Computed values

r2SCAN+rVV10 predicts that an N atom (in C4H12InN2; bonded to 2 C and In) of the adsorbed product of the step O-H* + In(NMe2)3 → O-In(NMe2)2* + HNMe2 on ZnO(0001) (wurtzite, hydroxylated, 5.6 bridging OH/nm²) (adsorbed at an areal density of 0.92/nm²) (remark: the slab has an unscreened polarization field; the product may have lower forms) has a r(N-C) of 1.44 Å, a r(N-In) of 2.06 Å and a height z (z = 0 at the top heavy atom of the adsorbate-free surface) of 3.6 Å.